Calculated properties

## HfMgSc2 [No. 123]
r2SCAN results
formation energy: -0.02 eV per atom